Calculated properties

A neutral Ga vacancy (site 2 of 5) in Ga5PAs4 (Cm) (30-atom cell) was studied in LDA (remark: doubtful), where its cell spin magnetic moment equals 0.361 μB and its highest spin magnetic moment among all atomic sites equals 0.132 μB.